First-principles data

| crystal | space group | case | theory | result |
|---|---|---|---|---|
| Pd5Al | Pmmn | - | PBEsol | bulk modulus 197 GPa |
| C7H8O2Te | P-1, triclinic | -1.5% axial strain in the [010] direction | rVV10 | volume 10 Å³ per atom |